Q: What does r2SCAN on HSE06 geometries give for a nearest-neighbor Sb<sub>Si</sub>–V<sub>Si</sub> pair in Si (charge -2, spin 1/2, about D3d symmetry, nucleus: Sb with 6 Si at 2.82 to 2.83 Å, part of the defect, 2.82 Å from the atom with the most spin) (remark: probably depends on the cell's size; sensitive to the k-mesh; the isotropic part lacks core polarization; in a test radical the isotropic part was over 25% off the all-electron value)?
A: The isotropic part of the ¹²¹Sb hyperfine tensor is 4831 MHz and the b(¹²¹Sb) (hyperfine convention A∥ = a + 2b) is -8.01 MHz.